Calculated properties

low-cristobalite SiO2 (101) facet terminated by single silanols at 4.9/nm², C atom (in C4H11OSi; bonded to 2 H, O and C) of the adsorbed product of the step O-H* + SiMe3(OEt) → O-SiMe2(OEt)* + CH4, coverage 0.61 per nm² by PBEsol ΔSCF on r2SCAN+rVV10 geometries (remark: its lab check passed, but had no case like this; the product may have lower forms) -> C 1s core-level binding energy (CLBE, from the surface's pre-adsorption vacuum level, aligned to one measured peak) 292.62 eV